CaBAsO5 in C2/c by r²SCAN => E_f -2.2 eV per atom
AlZr3Ti5WO20 in P-1 by r²SCAN => cell volume per atom 10 Å3/atom
Ti₂BO in P-6m2, (0001) slab by r²SCAN => surface energy γ 1.7 J/m^2
Hg₄Ti₈N₇ in P-3m1 by r²SCAN => density ρ 8.91 g cm⁻³, signed distance to the hull of all other phases (positive above) 51 meV/atom, cohesive energy 5.27 eV per atom, density of states at the Fermi level 0.46 per eV per atom
BeNiO₃ in C2/m by r2SCAN+rVV10 => calculated smallest direct band-gap energy E_g,dir 1.22 eV
zinc-blende LiF, ion: Li, by: vacancy, directions: 3 by a learned potential (on structures that it relaxed and DFT didn't) => ML-potential V_Li diffusion barrier E_mig for transport in all three directions 0.40 eV
Ta₃C₂Sb₂ in R-3m by r²SCAN => cell volume per atom 18 Å3/atom
MgIrGe in Pnma by r²SCAN => cell volume per atom 16 Å3/atom